Calculated properties

## cotunnite HfO2, (010) surface plane, 9.9-Å-thick slab
r2SCAN results
surface energy σ: 1.47 J/m²

## As2BaCu4 [#166], (10-10) surface plane, 4.8-Å-thick slab
PBEsol results
surface energy σ: 1.03 J/m²

## Sc6RuGe2 [P-62m], (10-10) surface, 18.7 Å film
PET-MAD-S 1.6 (machine-learned potential) results
surface energy σ: 1.26 J/m²

## stannite Cu2GeHgTe4, (100) surface plane, 12.3-Å-thick slab
LDA results
remark: doubtful: it includes the strain energy of another functional's geometry
surface energy σ: 0.65 J/m²

## Rh5AgIn4 [P4/mmm], (101) surface, 12.5 Å film
r2SCAN results
surface energy σ: 1.90 J/m²

## tetragonal AlH4Na, (101) surface plane, 13.5-Å-thick slab
LDA results
remark: doubtful: it includes the strain energy of another functional's geometry
surface energy σ: 0.31 J/m²

## BiCo3La3 [#176], (0001) surface plane, 6.3-Å-thick slab
PBEsol results
surface energy σ: 1.00 J/m²

## CoPt [#129], (100) surface plane, 10.7-Å-thick slab
PBEsol results
surface energy σ: 2.31 J/m²

## BaIn6Ir4 [#121], (100) surface plane, 10.5-Å-thick slab
optB88-vdW results
remark: doubtful: it includes the strain energy of another functional's geometry
surface energy σ: 1.44 J/m²

## AuCaInMg [#36], (010) surface plane, 10.4-Å-thick slab
PBEsol results
surface energy σ: 0.78 J/m²

## O4SiSr2 [#70], (001) surface plane, 16.1-Å-thick slab
PBEsol results
surface energy σ: 0.74 J/m²

## CaMgYZn [#216], (110) surface plane, 5.2-Å-thick slab
SevenNet-l3i5 (machine-learned potential) results
surface energy σ: 0.44 J/m²

## Al2Sc3Zn4 [#12], (010) surface plane, 8.6-Å-thick slab
BEEF-vdW results
remark: doubtful: it includes the strain energy of another functional's geometry
surface energy σ: 1.44 J/m²

## Ir3Zn2 [#166], (10-11) surface plane, 9.4-Å-thick slab
PBEsol results
surface energy σ: 2.50 J/m²

## Ti5Rh4Pt [P4/mmm], (101) surface, 11.4 Å film
PBEsol results
surface energy σ: 2.39 J/m²

## CCrNW [#156], (11-20) surface plane, 7.0-Å-thick slab
SCAN+rVV10 results
remark: doubtful: it includes the strain energy of another functional's geometry
surface energy σ: 3.42 J/m²

## SrHN [I4mm], (110) surface, 13.2 Å film
r2SCAN results
surface energy σ: 0.28 J/m²

## Ni3Y2 [#64], (110) surface plane, 6.6-Å-thick slab
PET-OMAD-S (machine-learned potential) results
surface energy σ: 1.51 J/m²

## As2B5PSb2 [#44], (010) surface plane, 6.9-Å-thick slab
r2SCAN+SOC results
remark: doubtful: it includes the strain energy of another functional's geometry
surface energy σ: 1.37 J/m²

## In2LaPd8 [#2], (010) surface plane, 18.5-Å-thick slab
HSE06 results
remark: doubtful: it includes the strain energy of another functional's geometry
surface energy σ: 1.21 J/m²

## pseudobrookite-type O5Sc2Ti, (001) surface plane, 20.0-Å-thick slab
vdW-DF3-opt1 results
remark: doubtful: it includes the strain energy of another functional's geometry
surface energy σ: 1.25 J/m²

## BiInMg [#216], (110) surface plane, 12.4-Å-thick slab
r2SCAN results
surface energy σ: 0.46 J/m²

## Cu2GeLa2Sn [#187], (11-20) surface plane, 8.8-Å-thick slab
r2SCAN results
surface energy σ: 1.23 J/m²

## AgAu4Ga2La [#166], (11-20) surface plane, 8.9-Å-thick slab
PBEsol results
surface energy σ: 0.95 J/m²

## AgAu2CuSn2 [#71], (100) surface plane, 6.0-Å-thick slab
r2SCAN results
surface energy σ: 0.75 J/m²

## As3CuGe2 [#9], (010) surface plane, 5.9-Å-thick slab
vdW-DF2 results
remark: doubtful: it includes the strain energy of another functional's geometry
surface energy σ: 0.57 J/m²

## NTaW [#156], (11-20) surface plane, 7.6-Å-thick slab
vdW-DF results
remark: doubtful: it includes the strain energy of another functional's geometry
surface energy σ: 2.25 J/m²

## Ir2Sb2TaY [#31], (100) surface plane, 11.2-Å-thick slab
LDA results
remark: doubtful: it includes the strain energy of another functional's geometry
surface energy σ: 1.91 J/m²

## rock-salt CeO, (001) surface plane, 12.3-Å-thick slab
LDA results
remark: doubtful: it includes the strain energy of another functional's geometry
surface energy σ: 1.45 J/m²

## Co2AuCuSn4 [P-3m1], (11-20) surface, 10.1 Å film
HSE06 results
remark: doubtful: it includes the strain energy of another functional's geometry
surface energy σ: 1.20 J/m²

## Co4RuZr5 [#123], (101) surface plane, 9.3-Å-thick slab
r2SCAN results
surface energy σ: 2.41 J/m²

## Al2IrLa [#63], (001) surface plane, 14.6-Å-thick slab
SevenNet-0 (machine-learned potential) results
surface energy σ: 0.97 J/m²